Simulation summary

Calculations on HfAuAl in #216 with r2SCANh yield an atomic volume of 20.3 Å³/atom.

With r2SCAN+U, we obtain for Ba₂CrNpO₆ in #225 an atomic volume of 14.3 Å³/atom.